Simulation summary

| Crystal | Symmetry | Case | Theory | Remark | Result |
|---|---|---|---|---|---|
| NbW2ReSe8 | Imm2 | - | r²SCAN+D3(BJ) | - | calculated maximum gap around the Fermi energy 0.810 eV; calculated occupied-unoccupied gap 0.810 eV |
| monoclinic Ga$_{4}$O$_{8}$Si | C2/m, #12 | (0 0 1) surface, t$_{film}$ = 7.5 Å | r²SCAN+D3(BJ) | doubtful: it includes the strain energy of another functional's geometry | specific surface energy 1.67 J/m² |